We ran HSE06 hybrid DFT on Rh₂Ga₂Ge (P-3m1, No. 164) and found that its DOS near E_F (about ±0.4 eV) is 0.387 states/eV per atom. We ran r2SCAN meta-GGA on Fe₇InN₂ (Fm-3m, No. 225) and found that its DOS near E_F (about ±0.4 eV) is 0.663 states/eV per atom, its spin polarization near the Fermi level is -74.06 % and its maximum site-projected spin moment is 3.172 Bohr magnetons. We ran r2SCAN meta-GGA on Ge_{Mg}⁰ (next to 8 Au and 6 Mg) in Mg₄Au₃Ge (P4/mmm, No. 123) (32-atom cell) (remark: doubtful) and found that its DOS near E_F (about ±0.4 eV) is 0.264 states/eV per atom. We ran DFT-LDA on V_{S}⁰ (next to 1 Ta and 2 W) in a sheet of TaW₂SnS₈ (36-atom cell) and found that its DOS near E_F (about ±0.4 eV) is 0.369 states/eV per atom.